Calculated properties

Task: estimate the DFT-r2SCAN result for Zn₂SnO₄ (P₄₁₂₂) doped with 1.5×10^21 cm^-3 Ga on Zn sites (6.25% substitution) (periodic array of neutral dopants, site beside 6 O, at the undoped r2SCAN lattice, a competing form, moved to the site beside 4 O, site symmetry 2) (remark: not checked against measurements).
Answer: energy relative to the lowest-energy form with site symmetry 2 0.25 eV, mean nearest-neighbour distance of gallium 1.894 angstrom, distance from Ga to its closest neighboring atom 1.880 angstrom, maximum nearest-neighbour distance of Ga 1.909 angstrom and deviation of the gallium position from the ideal site 0.02 angstrom